We ran DFT-r2SCAN on Eu-151 Mossbauer data on Eu3WO6(BO3) (space group P6_3) and found that its δ_IS (Eu, rel. to EuF3) is 0.9 mm/s.

When Eu-151 Mossbauer data on EuGe2VO7 (space group C2) is calculated with DFT-r2SCAN, the δ_IS (Eu, rel. to EuF3) is -4.0 mm/s.